## unsupported (111) nanosheet comprising 3 cationic layers of m-HfO₂ (P21/c), 49 Å² surface cell, 4 × (one O swapped for 2 F) on each of the top and bottom faces
one-shot HSE06 on r²SCAN+rVV10 orbitals and geometries results
remark: not checked against measurements; the k-mesh can miss a band edge
electron affinity (EA) based on the bulk conduction band edge, averaged over the top and bottom surfaces: 4.73 eV

## amorphous In-Ga-Zn oxide (In:Ga:Zn = 1:2:1), O atom (bonded to 1 In, 2 Ga and 1 Zn; 2.88 Å from the defect) at interstitial H (charge -1; as H on metal; nearest metals Ga at 1.5 Å, Ga at 2.7 Å, In at 2.8 Å, Ga at 3.0 Å and Ga at 3.0 Å)
DFT (r2SCAN) results
remark: such values missed their lab check; a learned potential made the glass; usually not the lowest form at this charge; includes a lasting rearrangement of the glass; the sign means little, as η is near 1
nuclear quadrupole coupling constant C_Q of ¹⁷O: -2.10 MHz
EFG asymmetry parameter η: 0.90

## 6-atom Rh cluster on hydroxylated α-Al₂O₃(0001), with 15.3 bridging OH per nm², most stable isomer lying flat on the surface
r²SCAN+rVV10 results
remark: the flat form isn't level
minimum intra-cluster Rh-Rh bond length: 2.32 Å
min. distance to a surface oxygen atom: 2.14 Å
q_B(cluster): 0.02 e
Hirshfeld net spin population N↑ − N↓ of the cluster: 0.0 μ_B
E_adh (vs. isolated cluster at its as-adsorbed geometry, positive if bound): 3.34 eV

## CHOH* dissociation into CH* and OH* on Rh(111)
rev-vdW-DF2 results
TS C···O distance (bond cleavage): 2.05 Å
transition-state imaginary-mode wavenumber with immobile slab atoms, sign dropped: 360 1/cm
net Bader charge of the adsorbate at the transition state: -0.45 e
zero-point energy contribution to the forward activation barrier: -0.06 eV

## Ge-I, S_Ge–Oᵢ complex, 0 charge state, lattice parameters fixed at experimental values
DFT (r2SCAN) results
remark: such values missed their lab check; one k-point can split like atoms by about 0.3 eV
Ge 2p initial-state CLS (binding-energy scale, perfect-crystal reference) of one atom at a distance of 1.7 Å from the defect centre: 0.41 eV
initial-state ΔE_B(Ge 2p), defective minus perfect crystal, for a single atom 2.6 Å from the defect centre (lower signed value of 2 site types there): -0.87 eV
initial-state Ge 2p core-level shift (CLS, binding-energy scale) from pristine bulk for one atom in the shell 2.6 Å from the defect center, higher in value of the shell's 2 site classes: 0.72 eV
Ge 2p initial-state CLS (binding-energy scale, perfect-crystal reference) of one atom at a distance of 3.3 Å from the defect centre: 0.48 eV
Ge 2p initial-state CLS (binding-energy scale, perfect-crystal reference) of one atom at a distance of 3.5 Å from the defect centre: -0.05 eV
Ge 2p initial-state CLS (binding-energy scale, perfect-crystal reference) of one atom at a distance of 3.6 Å from the defect centre: -0.05 eV

## OH-terminated α-cristobalite SiO₂(101) bearing 4.9 single Si–OH groups per square nanometer, Cl atom (in Cl2H2MoNO; bonded to Mo; accepting an H bond from O; one of 2 alike) of the adsorbed product of the step O-MoOCl3* + NH3 → O-MoOCl2(NH2)* + HCl (earlier: MoOCl4 binds at O-H and loses Cl as HCl), surface concentration Γ = 0.61 nm⁻²
PBEsol ΔSCF on r²SCAN+rVV10 geometries results
remark: its lab check passed, but had no case like this; the product may have lower forms
Cl 2p3/2 binding energy (referenced to the vacuum level of the adsorbate-free surface, calibrated to one measured line): 204.39 eV

## non-crystalline In-Zn oxide of metal composition In:Zn = 2:1, O atom (bonded to 4 In; 3.04 Å from the defect) at interstitial H (charge -1; as a hydroxyl; nearest metals In at 2.3 Å, Zn at 2.3 Å, In at 2.4 Å, In at 2.5 Å and In at 2.9 Å)
LAK on r²SCAN geometries results
remark: such values missed their lab check; a learned potential made the glass; it may ionize in a larger cell; metals trap two of the electrons, and in HSE06 such forms are almost never as stable as charge +1; includes a lasting rearrangement of the glass
nuclear quadrupole coupling constant C_Q of ¹⁷O: -1.79 MHz

## monoclinic HfO2(010) between Pt(111) electrodes, Pt atom (bonded to 9 Pt at 2.72 to 2.94 Å; in the electrode's outer plane) in a stack
DFT (r2SCAN) results
remark: one small model of the interface
ground-state Bader charge of Pt: -0.16 e

## Ta₂N (P3̄1m, no. 162), Mo_Ta center, chemical potentials bounded by the elemental phases or spontaneous vacancy formation, competing compounds not considered
RPBE on r²SCAN geometries results
remark: not checked against measurements
solution energy of Mo under Ta-rich conditions, relative to bulk Mo: 0.95 eV
solution energy of Mo under N-rich conditions, relative to bulk Mo: -0.22 eV

## SiCl adsorbed on Mo(110) precovered with 16.9 Si per nm², 1.12 nm² cell
rev-vdW-DF2 results
remark: this method missed its lab check on clean surfaces; the surface itself rearranges
formation energy E_f with respect to gaseous SiH₄, HCl and H₂: -1.12 eV

## reaction CH2NH* → CH2* + NH* on Si/Ti-terminated C54-TiSi2(131) (axes a < b < c)
harmonic transition-state theory on rev-vdW-DF2 results
remark: this method missed its lab check on barriers
log10 of the forward rate constant in s⁻¹ at 200 °C: 2.7
log10 of the forward rate constant in s⁻¹ at 300 °C: 4.7
log10 of the forward rate constant in s⁻¹ at 400 °C: 6.2
log10(k_rev/s⁻¹) at 300 °C, per site at unit coverages: -5.9
log10 of the probability of reaction per surface impingement from the gas at 300 °C: 0.0

## (101̄4)-oriented MgCl₂ surface, ligand transfer Cl* + Hhfac → hfac* + HCl, which hands hfac to a top Mg atom (originally bonded to 5 Cl), 1.56 nm² surface cell
ωB97M-V//r²SCAN+rVV10 results
remark: r2SCAN+rVV10 missed its lab check on barriers; a higher saddle may lie on the way; a lower path may exist; the barrier may be largely the molecule's release from another site; the saddle may be that of another motion
activation barrier relative to the adsorbed state: 0.80 eV
transition-state energy relative to the separated reactants: -0.09 eV
E_TS − E_products(ads): 0.10 eV
maximum energy climb along the path through desorption, from any state to a later one: 0.87 eV

## gas-phase reaction HfCp2Cl2 + H2O → HfCp2Cl(OH) + HCl
ωB97M-V//PBE0-D3(BJ) results
remark: not checked against measurements
reaction enthalpy at 298 K: 45.2 kJ/mol
Gibbs free energy of reaction at 298 K and 1 bar: 44 kJ/mol
Gibbs free energy of reaction at 500 K and 1 bar: 43 kJ/mol
Gibbs free energy of reaction at 700 K and 1 bar: 41 kJ/mol

## Si0.5Ge0.5(100), with OH on each dimer's Si and H on its Ge, on alternate sides of the row, etch step (*Ge)(*GeH)(*Si)Si(OH) + HF(g) + H2O(g) → (*Ge)(*GeH)(*Si)SiF + H2O(g) + H2O(g) (HF replacing OH, with H2O as the proton's relay), at the Si that starts bonded to O at 1.66, Si at 2.36, Ge at 2.40 and Ge at 2.47 Å, whose 1.66 Å bond breaks, 1.22 nm² cell
r²SCAN+rVV10 results
remark: one random arrangement of the alloy; the saddle covers only part of the step
change in surface-normal dipole per cell at the TS vs. the pre-reaction surface (outward positive): 0.28 e Å
Hirshfeld charge at the saddle point on the Si atom taking part in the reaction: 0.21 e
Hirshfeld charge at the saddle point on the F atom taking part in the reaction: -0.20 e

## CH₃CH(CH₃)CH₃ on Al-terminated γ-TiAl(110)
detailed balance with unit sticking on rev-vdW-DF2 results
remark: this method missed its lab check on binding energies
log10 k_des(200 °C) in s⁻¹: 12.0
log10 k_des(300 °C) in s⁻¹: 12.4
log10 k_des(400 °C) in s⁻¹: 12.7

## the gas-phase dissociation imidazole → C3H3N2 (SMILES C1=CN=C[N]1) + H
ωB97M-V//ωB97X-D3(BJ) results
remark: not checked against measurements
D_0: 4.07 eV

## 2-atom gold nucleus on clean θ-TaN(0001) (Ta-terminated), lowest-energy structure found, unreacted with the surface
r²SCAN+rVV10 results
remark: this method missed its lab check; the program warned about an electronic state; the slab's magnetism may be an artefact
island binding energy per atom with respect to well-separated adatoms (> 0 if bound): -0.05 eV
detachment energy of one atom to an isolated adatom: -0.09 eV
E/atom above the bulk metal: -0.86 eV
mean adsorption energy per atom relative to free atoms (positive = exothermic): 4.68 eV

## 5-layer stack of BN in Ab Ca Bc Ab Ba stacking, stacking sequence read from the bottom up, capital letters denote anions
DFT (LDA) results
remark: not checked against measurements; the LDA lacks long-range dispersion
interlayer binding energy per interface: 10.22 meV/Å²

## amorphous Ga2O3, O atom (bonded to 3 Ga; 2.51 Å from the defect) at an O vacancy (charge +2; the missing O was bonded to 4 Ga; nearest metals Ga at 2.1 Å, Ga at 2.2 Å, Ga at 2.3 Å, Ga at 2.4 Å and Ga at 3.3 Å)
HSE06 on r²SCAN geometries results
remark: such values missed their lab check; a learned potential made the glass
nuclear quadrupole coupling constant C_Q of ¹⁷O: 5.98 MHz

## O_i in amorphous InGaZnO₄ with a low mass density of 4.75 g/cm³, peroxide site, bond lengths at q = 0: O(1)–Ga 1.91 Å, O(1)–Zn 2.03 Å, O(2)–Ga 1.89 Å, O(2)–Zn 2.20 Å
HSE06 (relaxed in HSE06) results
remark: a learned potential made the glass; not checked against measurements, and a related check on crystals missed; the RPA puts such levels lower in energy; one site in one model
transition level (0/−2) below E_c: 1.02 eV

## IrI₃ (Fddd, no. 70)
r²SCAN+rVV10//rev-vdW-DF2 results
remark: not checked against measurements
harmonic-phonon reaction enthalpy for formation from solid Ir and I2 gas (298 K, 1 bar): -0.487 eV/atom

## gaseous MoO2Br, name: bromodioxomolybdenum
ωB97M-V//ωB97X-D3(BJ) results
remark: not checked against measurements; spin-contaminated
EA_v: 2.28 eV

## SiH3(NMe2) adsorbed on Si(100)-(2×1), with one Cl on each dimer atom, coverage 0.85 per nm², intact
CCSD(T)-corrected RPA+rSE//r²SCAN+rVV10 results
remark: not checked against measurements
electronic adsorption energy ΔE_ads, exothermic negative: -0.33 eV

## initially bare TiN(100), after replacing 2.8 N per nm² by O, removal of one surface atom as Ti(g), 0.71 nm² cell
r²SCAN+rVV10 results
remark: not checked against measurements; an upper bound
removal energy of the most easily removed site found, with surface species providing any ligands: 7.24 eV

## Li5Ni3N3 (P-62m), r2SCAN structure
hybrid DFT (HSE06) results
ballistic conductance per unit area across the (0001) plane: 1.28 ×10¹⁵ S/m²
ballistic conductance per unit area across the (101̄0) plane: 0.120 ×10¹⁵ S/m²
ballistic conductance per unit area across the (112̄0) plane: 0.125 ×10¹⁵ S/m²
ballistic conductance per unit area across the (101̄1) plane: 1.09 ×10¹⁵ S/m²

## CCHCHCC adsorbed on Al/Rh-terminated RhAl(110)
rev-vdW-DF2 results
shortest adsorbate-to-substrate C–Al bond distance: 2.00 Å
shortest adsorbate-to-substrate C–Rh bond distance: 2.03 Å
length of the longest C-C bond within the adsorbed species: 1.40 Å
length of the longest C-H bond within the adsorbed species: 1.10 Å

## dissociative electron capture by gaseous ScBr₂(NH₂) to give ScBr(NH₂) + Br⁻
PBE0-D3(BJ)//ωB97X-D3(BJ) results
remark: not checked against measurements
thermochemical threshold E_th(0 K): 1.41 eV

## initially clean Cu(100) after adsorption of 7.9 I atoms per nm², reaction HI(g) → I(surface) + 1/2 H2(g), 1.01 nm² surface cell
RPBE//r²SCAN+rVV10 results
remark: r2SCAN+rVV10 missed its lab check; a rebuilt layer, which a real surface needn't reach
avg. reaction energy, zero to current coverage: -0.81 eV

## clean W(110), reaction C6H6N* + H2O → aniline + OH* at a full inhibitor layer of aniline (bound by aniline → C6H6N* + ½ H2; 2.0 per nm²), 1.48 nm² supercell
r²SCAN+rVV10 results
remark: this method missed its lab check on layers' densities and losses
energy of the adsorbed products relative to the separated reactants: -1.16 eV
ΔE_rxn (separated reactants → separated products): 1.71 eV
reaction energy for desorption of the gaseous product: 2.87 eV

## gaseous Ta(OH)3⁺, doublet, cation of: trihydroxotantalum
ωB97X-D3(BJ) results
zero-point vibrational energy: 1.064 eV
lowest vibrational frequency in the harmonic approximation: 74 1/cm
highest harmonic vibrational frequency: 3913 1/cm

## F–H bond scission of HF* to F* + H* over Ir(211)
r²SCAN+rVV10//rev-vdW-DF2 results
remark: not checked against measurements
reaction energy with each species adsorbed separately: -1.05 eV

## gaseous Pt(PF3)4
PBE0-D3(BJ) results
Pt-P bond length (central atom to ligand): 2.226 Å
central Pt atomic charge from intrinsic atomic orbitals: 0.20 e
QTAIM atomic charge q(Pt) at the central atom: -0.49 e